DFT results

* gas-phase dissociative electron attachment e⁻ + Ge(CH2tBu)Cl3 → GeCl3⁻ + CH2tBu: B2GP-PLYP-D3(BJ)//ωB97X-D3(BJ) (remark: not checked against measurements) reaction threshold energy from thermochemistry at 0 K -0.49 eV
* layered hexagonal (held flat) AlN with In on 8.33% of the cation sites, with the dopants filling whole columns along c, stress-free, Al44In4N48 cell: DFT-PBEsol (remark: not checked against measurements) energy referenced to the wurtzite polymorph 254.4 meV per formula unit
* [Ti(C3H2O4)(OH)3(H2O)]⁻ in aqueous solution, distorted octahedral, singlet, ligand bound by 2 carboxyl O; ligand, in any protonation state: malonate: ωB97M-V/SMD//B3LYP-D4 with no outer waters IAO charge on Ti 1.47 e, intrinsic atomic orbital charge on the malonate ligand -1.40 e, IAO charge on the water ligand 0.13 e, average IAO charge per hydroxide ligand -0.40 e, most positive H atomic charge (IAO) 0.429 e
* pristine (100) surface of TiN, reaction Mo(cht)(CO)3 → Mo(cht)(CO)2* + CO* (Mo(cht)(CO)3 = tricarbonyl(cycloheptatriene)molybdenum), lateral cell area 1.16 nm², under 10 Pa of gas: transition-state theory on optB88-vdW//r2SCAN+rVV10 (remark: r2SCAN+rVV10 missed its lab check on sticking probabilities) base-10 logarithm of the reverse rate coefficient in s⁻¹ at 250 °C -2.6
* Si(001)-(2×1):H surface (termination intact outside the sites involved), band of the antisymmetric deformation of CH3 bonded to Ge (2 modes per cell) at the reacting site after the step SiH3CH3(g) → SiH3* + CH3* (at the two atoms of one dimer (bare Ge and bare Ge)), simulation cell of 2.4 nm²: rev-vdW-DF2 (remark: not checked against measurements; the product may have lower forms) absolute IR intensity A per cell (E-field perpendicular to the surface) 0.3 km/mol
* isolated system of one neutral potassium atom and one neutral niobium atom, zero of energy at infinitely separated atoms, lowest electronic state obtained: scalar-relativistic r2SCAN (remark: not checked against measurements) V(r = 2 Å) 2.353 eV, V(r = 2.2 Å) 0.760 eV, V(r = 2.4 Å) -0.018 eV, V(r = 2.6 Å) -0.409 eV
* first transition state in the aqueous cleavage of the Si-C bond of Si(CH3)2(OH)-CH3 (a cluster model of a low-k organosilicate) by water, 3 further explicit waters, in pure water, dissociative path; at this point: Si-C breaks and 3 H transfers: ωB97M-V/SMD//B3LYP-D4 Wiberg bond order (WBO) of the silicon–carbon bond to the leaving group 0.45, IAO-derived charge of the silicon center 1.60 e, IAO partial charge of the leaving carbon atom -0.90 e
* gaseous WF3(NH2), name: amidotrifluorotungsten: r2SCAN-D4//ωB97X-D3(BJ) singlet–triplet electronic energy gap (E_T − E_S) 0.22 eV
* gaseous RuS3, name: ruthenium trisulfide: PBE0-D3(BJ)//ωB97X-D3(BJ) (remark: not checked against measurements) ionisation energy (vertical) 9.37 eV, vertical electron affinity EA_v 2.92 eV
* zinc-blende GaAs (F-43m), V on Ga's site, neutral, 2 unpaired electrons, 1e20 defects/cm³: r2SCAN + T-matrix and Boltzmann transport (remark: this method missed its lab check; leaves out scattering by the defect's spin or reorientation) mean defect scattering rate of 0.5 THz phonons 0.021 ns⁻¹, mean defect scattering rate of 1 THz phonons 0.42 ns⁻¹, mean defect scattering rate of 1.5 THz phonons 3.2 ns⁻¹, mean defect scattering rate of 2 THz phonons 17 ns⁻¹, mean defect scattering rate of 3 THz phonons 17 ns⁻¹, mean defect scattering rate of 4 THz phonons 2.2 ns⁻¹
* wurtzite GaN co-doped with Li (4.17% of cation sites) and Si (8.33% of cation sites), fully relaxed, single Ga42Si4Li2N48 SQS, single domain: DFT (LDA) (remark: the same calculation in r2SCAN+rVV10 missed its lab check) piezoelectric coefficient d33 2.8 pm/V, piezoelectric coefficient d31 -1.5 pm/V, piezoelectric coefficient d15 -3.3 pm/V, effective piezoelectric coefficient d33,f of a clamped film along c 2.09 pm/V
* a-InGaZnO4, O atom (neighbours Ga at 1.81 Å (which has 4 O), Zn at 1.93 Å (5 O), Zn at 2.01 Å (3 O); 2.6 Å from the defect) at interstitial H (charge -1; as H on metal; nearest metals Zn at 1.6 Å, Zn at 1.8 Å, Ga at 2.6 Å, Zn at 2.7 Å and In at 3.2 Å): DFT-r2SCAN (remark: not checked against measurements; a learned potential made the glass; usually not the lowest form at this charge; without the cell's charged background, about 0.2 eV higher per unit of positive charge; with the core hole its sign may differ) initial-state contribution to the O 1s binding energy shift from the average over O atoms in the defect-free film -0.78 eV, O 1s binding energy shift without final-state effects, relative to the same atom in the absence of the defect -0.50 eV
* Ni substituting for Cu at the (101)[010] symmetric tilt grain boundary in θ-CuAl2, one solute atom per 0.92 nm²: DFT-PBEsol (remark: not checked against measurements; a lower structure of the clean boundary exists) solute-induced change in the work of separation per solute atom in the Rice-Wang model, lowest-energy site on either fracture surface (negative = embrittling) 0.10 eV
* gas-phase reaction P(OtBu)3 → P(OtBu)2 + OtBu: ωB97M-V//PBE0-D3(BJ) (remark: not checked against measurements) BDE at 298 K 384.6 kJ mol⁻¹, Gibbs energy change on reaction at 298 K and 1 bar 322 kJ mol⁻¹, Gibbs energy change on reaction at 500 K and 1 bar 277 kJ mol⁻¹, Gibbs energy change on reaction at 700 K and 1 bar 232 kJ mol⁻¹
* adsorbate-free Ru(0001) surface, ordered monolayer of the sulfonic acid C8H18O3S (R-SO3H → RSO3* + ½ H2, R = octyl): rev-vdW-DF2 (remark: not checked against measurements; a small difference, which magnifies errors) grafting energy per additional molecule between grafting densities of 3.17 and 3.97 nm⁻² (negative = favourable) -2.7 eV, grafting energy per additional molecule between grafting densities of 3.97 and 4.54 nm⁻² (negative = favourable) -2.7 eV
* monoclinic hafnium dioxide, (V_O + V_Hf) complex, charge -3, spin 1/2, on the O site with 3 Hf at a mean 2.08 Å, about C1 symmetry, nucleus: O with 2 Hf at 1.93 Å, 3.74 Å from the atom with the most spin: PBEsol on HSE06 geometries isotropic ¹⁷O hyperfine constant A_iso -5.73 MHz, anisotropic ¹⁷O hyperfine coupling constant b (A∥ = a + 2b) -1.11 MHz, nuclear quadrupole coupling constant of ¹⁷O 1.38 MHz, net spin within the atom's Voronoi cell 0.025 electrons
* bromellite (beryllia), O vacancy, charge state 0, orientational average: HSE06 (partly with r2SCAN force constants) + T-matrix and Boltzmann transport (remark: the same calculation in r2SCAN missed its lab check; a lower structure may have been missed; this charge state may not be the stable one) lattice thermal conductivity (LTC) with 1 × 10^17 defects/cm^3 at room temperature 382 W/m-K, κ_L at room temperature with 1 × 10¹⁸ defects/cm³ 380 W/m-K, 300 K lattice thermal conductivity at a defect density of 1E19 cm-3 358 W/m-K, κ_ph (T = 300 K, N_def = 1 × 10²⁰ cm⁻³) 246 W/m-K, κ_lat(300 K) at a defect concentration of 1×10²¹ cm⁻³ 105 W/m-K
* amorphous In-Ga-Zn oxide (In:Ga:Zn = 2:1:2), O atom (bonded to 2 In and 2 Zn at 2.01 to 2.23 Å), defect-free, quenched sample 2: LAK on r2SCAN geometries (remark: such values missed their lab check; a learned potential made the glass) electric quadrupole coupling constant C_Q of the O-17 nucleus -2.80 MHz
* ruthenium aluminide (Pm-3m), zinc diffusing by the vacancy mechanism, substituting for Al, as a complex with a vacant Al site: DFT-r2SCAN (remark: a structure wasn't relaxed in its final electronic state) Bader atomic charge of zinc in the transition-state configuration 0.27 e, magnetic moment of Zn at the transition state 0.01 μB, relaxation volume ΔV_rel at the transition state 1.6 Å^3, shortest Zn-Ru interatomic distance at the saddle point 2.57 Å, shortest Zn-Al interatomic distance at the saddle point 2.94 Å
* amorphous SiO2 with 4.1 OH per nm², C atom (in a molecule with no bond to the surface; bonded to 3 H and C; one of 2 alike) of intact adsorbed Hf(MeCp)2Me(OMe), coverage 0.69 per nm²: PBEsol ΔSCF on r2SCAN+rVV10 geometries (remark: not checked against measurements; one small patch, and a learned potential made the glass; the surface is metastable, as it has a lower form) core-level C 1s binding-energy shift (relative to C bonded to 3 H and C in gaseous Hf(MeCp)2Me(OMe)) -0.15 eV
* D022 NbPd3 (I4/mmm): r2SCAN + SOC (remark: not checked against measurements) electron-phonon mass enhancement parameter λ 0.253, transport electron-phonon coupling constant λ_tr along a 0.248, transport electron-phonon coupling constant λ_tr along c 0.237, ω_log 16.8 meV
* W(CH3)Cl5* + H* -> WCl5* + CH4* on W (110): r2SCAN+rVV10//rev-vdW-DF2 (remark: this method puts whole depositions too far uphill) reaction energy for separately adsorbed reactants and products -2.38 eV
* the reactant complex of the gas-phase insertion NbCl5 + SiF2 → Nb(SiClF2)Cl4, singlet: ωB97M-V//ωB97X-D3(BJ) (remark: not checked against measurements) enthalpy at 298 K with respect to the infinitely separated reactants -36.8 kJ mol⁻¹
* the aqueous cleavage of the Si-N bond of Si(NH2)3-N(CH3)SiH3 (a cluster model of SiCN) by HF2⁻, 3 further explicit waters, etchant at 1 mol/L, associative path: PBE0-D3(BJ)/SMD//B3LYP-D4 (remark: this method missed its lab check) Gibbs free energy change from the separated reactants to the product complex at 25 °C -22.8 kJ mol⁻¹